DFT results

formula  symmetry  case  functional  remark  result
the reaction CH3C* → CH2C* + H* on N/Ti-terminated TiN(100)  -  -  harmonic transition-state theory on r2SCAN+rVV10//rev-vdW-DF2  the same calculation in rev-vdW-DF2 missed its lab check on barriers; the saddle has no imaginary mode on a rigid slab  log10 of the forward rate constant in s⁻¹ (200 °C) 3.1; log10 of the forward rate constant in s⁻¹ (300 °C) 4.7; log10 of the forward rate constant in s⁻¹ (400 °C) 5.8; log10 of the backward rate constant in s⁻¹ (300 °C, per site at unit coverages) 8.2
N dangling bond (backed by three Ga) near the interface of Al2SiO5 on GaN(0001)  -  1.1 Å into the GaN from interface 2, the N face, (000-1), of GaN against Al2SiO5, total charge +1, reaction: among the atoms of N-H + H on an anion, a step that breaks N-H, Al-O, O-H, O-Al, Al-O and Al-O and forms N-H, Al-O, O-Al, Al-O, O-Al and O-H  HSE06 hybrid DFT  one path at one site in one model; a more direct path may be much lower; an end point may not be fully relaxed; more than one step, with one saddle converged; not checked against measurements  reverse barrier 2.53 eV
non-crystalline Si4O5N2  -  one CO2 molecule, passing through a ring of 6 Si, 1 N and 5 O at one periodic cell's bottleneck, centred 1.97 Å from the nearest atom of the undisturbed structure, closest contact 2.43 Å between C of the gas and O of the glass  rev-vdW-DF2 on r2SCAN+rVV10 geometries  not checked against measurements; a learned potential made the glass; for the intact gas, which may also react with the glass  barrier to permeation (highest point of the easiest path through the glass, relative to the free gas) 1.54 eV; barrier to diffusion (highest point of the easiest path through the glass, relative to the lowest site) 1.96 eV
S_Ru defect 4.2 Å beneath the CsCl-type RuSi(110) surface with mixed Ru/Si termination  -  -  r2SCAN+rVV10 on rescaled rev-vdW-DF2 geometries  the same calculation in rev-vdW-DF2 missed its lab check on pure metals  substitution energy (S taken from gaseous H2S minus H2, Ru returned to solid Ru) 4.80 eV
gas-phase dissociative ionization e⁻ + Zn(OEt) → Zn + OEt⁺ (rearranged) + 2 e⁻  -  -  ωB97M-V//ωB97X-D3(BJ)  not checked against measurements  thermochemical threshold energy at 0 K 7.34 eV
Cu-site Na in amorphous Cu50Ta50  -  average over sites  PBEsol on r2SCAN geometries  not checked against measurements; a learned potential made the glass; only 2 sites gave a value  substitution energy (against bulk Na and bulk Cu) 2.70 eV
SiCl2F2 on Si-terminated MnP-type RhSi(011), axes b < a < c  -  -  detailed balance with unit sticking on optB88-vdW//rev-vdW-DF2  the same calculation in rev-vdW-DF2 missed its lab check on binding energies  log10 of the desorption rate constant in s⁻¹ (200 °C) 11.5; log10 of the desorption rate constant in s⁻¹ (300 °C) 12.2; log10 of the desorption rate constant in s⁻¹ (400 °C) 12.6
IrAl  Pm-3m  freestanding 1.33-nm-diameter nanowire oriented along the [111] direction, 54 atoms/cell, cell formula Al27Ir27  r2SCAN meta-GGA  magnetic here, unlike the bulk, perhaps spuriously  mean change in bond length on relaxing from the ideal cut -0.8 %; largest distance between nuclei across the wire 12.0 Å
the gas-phase reaction In(NiPr2)3 → InH(NiPr2)2 + iPrN=CMe2  -  -  PBE0-D3(BJ)  not checked against measurements  activation enthalpy at 298 K (one step) 126.5 kJ/mol; activation entropy at 298 K and 1 bar (one step) -17 J/(mol K)
H-terminated Si(001)-(2×1)  -  reaction SiHCl3(g) + H* → SiHCl2* + HCl(g) (exchange with a surface group; the two bonds swap partners) at a surface Ge atom next to Si, A = 2.36 nm² per surface cell  rev-vdW-DF2//r2SCAN+rVV10  not checked against measurements  adsorption energy before reaction (negative if bound) -0.27 eV; reaction energy (from the separated reactants to the separated products) 0.37 eV; reaction energy (from the separated reactants to the adsorbed products, before desorption) 0.24 eV; desorption energy of the gaseous product 0.14 eV
perovskite SrZrO3  -  (111) film at -2% biaxial strain, space group P21/c, pseudocubic axes a ≤ b ≤ c, single domain at 0 K and fixed strain  r2SCAN+rVV10 with PBEsol's Born charges and ε∞  not checked against measurements  mean static permittivity 29.8; static permittivity normal to the film 33.5; static permittivity along a 30.2; static permittivity along b 29.5; static permittivity along c 29.5
gaseous GeHBr2  -  name: dibromogermyl radical  ωB97M-V//ωB97X-D3(BJ)  -  change in the cation's energy on relaxing from the neutral's geometry -1.04 eV; change in the anion's energy on relaxing from the neutral's geometry -0.85 eV